{"compound": "RbMgBO3", "space_group": "P213, No. 198", "system": "gap: HSE06, wavelength: 589, thickness: 500", "method": "r²SCAN with independent particles and HSE06's gap", "difference in optical absorption threshold between polarizations [eV]": 0.00, "absorption coefficient at 589 nm [per μm]": 0.00, "photovoltaic efficiency limit for an absorber thickness of 500 nm [%]": 0.0, "independent-particle electronic dielectric constant": 2.47, "Abbe number Vd": 72.0}
{"compound": "Ga32As8P23N", "space_group": "P-42m, No. 111", "system": "gap: HSE06, wavelength: 589, thickness: 500", "method": "r²SCAN with independent particles and HSE06's gap", "difference in optical absorption threshold between polarizations [eV]": 0.22, "absorption coefficient at 589 nm [per μm]": 1.13, "photovoltaic efficiency limit for an absorber thickness of 500 nm [%]": 21.9, "independent-particle electronic dielectric constant": 9.20}